wz-GaN:Zn,Mo with 37.5% Zn and 12.5% Mo as percentages of all cation sites, fully relaxed, single Ga24Zn18Mo6N48 SQS; r²SCAN+rVV10; effective coordination number of N 3.7; mean bond length of N 1.952 Å